Simulation summary

r²SCAN run on monoclinic Be2MgSe3 (Cc) finished: number of 4p electrons per selenium atom in filled states = 4.7, selenium 4p band centre (filled states only, valence band top at zero) = -2.22 eV
r2SCAN+rVV10 run on K3HoBi2Se6 (C2/m) finished: electron band mass = 0.51 mₑ